compound	symmetry	case	theory	result
TiRh₆Al₅ (010) surface	#65	t_film = 19.0 Å	r2SCAN meta-GGA	mean distance to the nearest neighbour 2.549 Å; distance between the film's outermost nuclei 17.12 Å; shortest distance between two atoms 2.470 Å
FeCoPI	Pmm2	sheet, 3 layers	r2SCAN+rVV10	mean distance to the nearest neighbour 2.228 Å; height between the outermost atoms 13.48 Å; mean spacing of the layers 5.393 Å
BaSr₂Zn (110) surface	#123	t_film = 8.4 Å	r2SCAN meta-GGA	mean distance to the nearest neighbour 3.551 Å; distance between the film's outermost nuclei 6.432 Å; shortest distance between two atoms 3.237 Å
ordered ZrS₀.₅Se₁.₅	#31	ultrathin sheet, 1-layer	HSE06+D3	mean distance to the nearest neighbour 2.620 Å; height between the outermost atoms 3.172 Å; lattice constant a 3.753 Å; lattice constant b 6.496 Å
Pt₂NiCu₉ (0001) surface	#164	t_film = 6.3 Å	r2SCAN meta-GGA	mean distance to the nearest neighbour 2.527 Å; distance between the film's outermost nuclei 4.136 Å; shortest distance between two atoms 2.521 Å
U₂RuC₂ (001) surface	#139	t_film = 18.5 Å	DFT (PBEsol)	mean distance to the nearest neighbour 2.208 Å; distance between the film's outermost nuclei 16.63 Å; shortest distance between two atoms 2.125 Å
SrPd4Si4	I4/m	(100) surface, 8.3 Å film	r2SCAN meta-GGA	mean distance to the nearest neighbour 2.491 Å; distance between the film's outermost nuclei 7.329 Å; shortest distance between two atoms 2.345 Å
ordered Sc₂AgIn₀.₅Al₀.₅ (101̄0) surface	#166	t_film = 7.0 Å	r2SCAN meta-GGA	mean distance to the nearest neighbour 2.842 Å; distance between the film's outermost nuclei 5.674 Å; shortest distance between two atoms 2.701 Å
Zr4NiZn3	P4/mmm	(110) surface, 9.2 Å film	r2SCAN meta-GGA	mean distance to the nearest neighbour 2.731 Å; distance between the film's outermost nuclei 7.061 Å; shortest distance between two atoms 2.495 Å
CsLiHgF₆ (112̄0) surface	#149	t_film = 8.2 Å	DFT (PBEsol)	mean distance to the nearest neighbour 2.014 Å; distance between the film's outermost nuclei 7.691 Å; shortest distance between two atoms 1.804 Å
Mg₂ZnSi	-	thin (010)-oriented layer, about 8 Å thick, orientation given in the ordered crystal's axes, with aluminum in place of the outermost magnesium	DFT (PBEsol)	mean distance to the nearest neighbour 2.502 Å; height between the outermost atoms 5.845 Å; distance from a replaced site to the nearest atom of the rest of the film 2.402 Å
GaAl₅ (112̄0) surface	#187	t_film = 5.7 Å	DFT (PBEsol)	mean distance to the nearest neighbour 2.693 Å; distance between the film's outermost nuclei 4.035 Å; shortest distance between two atoms 2.680 Å
WMoS3Se	Cm	sheet, 1 layer	r2SCAN+D3(BJ)	mean distance to the nearest neighbour 2.422 Å; height between the outermost atoms 3.269 Å; lattice constant a 3.202 Å; lattice constant b 5.546 Å
LaAu₂Zn₂ (100) surface	#139	t_film = 6.1 Å	r2SCAN meta-GGA	mean distance to the nearest neighbour 2.708 Å; distance between the film's outermost nuclei 4.024 Å; shortest distance between two atoms 2.591 Å
Sr₂Ag₂Ge	-	thin (010)-oriented layer, about 12 Å thick, orientation given in the ordered crystal's axes, with zinc in place of the outermost silver	DFT (PBEsol)	mean distance to the nearest neighbour 2.871 Å; height between the outermost atoms 10.62 Å; distance from a replaced site to the nearest atom of the rest of the film 2.572 Å
ordered InAs₀.₆Sb₀.₄ (100) surface	#12	t_film = 9.3 Å	DFT (PBEsol)	mean distance to the nearest neighbour 2.771 Å; distance between the film's outermost nuclei 9.889 Å; shortest distance between two atoms 2.672 Å